{"formula": "glassy Si₃₃.₄Zr₆.₉O₁₇.₉N₄₁.₈", "xc": "r2SCAN+rVV10", "remark": "a learned potential made the glass", "mass density (ρ) [g cm⁻³]": 3.455, "elastic modulus (E) [GPa]": 190.329, "average cation CN": 4.324, "mean bond length [Å]": 1.823, "E_form [eV atom⁻¹]": -1.672}